First-principles data

Formula & Space group & Theory & Result \\
\hline
PdPtCu2O4 & P2/m & r²SCAN & density of states N(E) averaged over approximately EF ± 0.2 eV 0.737 states/eV per atom \\
In3Al2As5 & R-3m & PET-MAD-S 1.6 (machine-learned potential) & elastic constant C44 37.98 GPa; νH 0.294; polycrystalline longitudinal sound velocity 4.373 km s⁻¹; S-wave velocity of the polycrystalline material 2.361 km s⁻¹; θD from elastic constants 284.3 K \\
K2CuCoH6 & P-3m1 & HSE & lowest ω_opt(Γ) (< 0 if imaginary) 52.56 cm-1 \\
3R-CaGe2 & R-3m & TM & mean atomic volume 23.2 Å³ per atom \\